DFT results

When the reaction Ru(tmm)(CO)3 → Ru(tmm)(CO)2* + CO* (Ru(tmm)(CO)3 = tricarbonyl(trimethylenemethane)ruthenium) at a full inhibitor layer of 1-octanethiol (bound by OctSH → C8H17S* + ½ H2; 5.7 per nm²) on bare ruthenium(0001) (1.57 nm² supercell) is calculated with r2SCAN+rVV10 (remark: an unconfirmed saddle; the inhibitors move aside, over an unknown barrier), the Bader charge of the reacting C atom at the transition state is 0.77 e.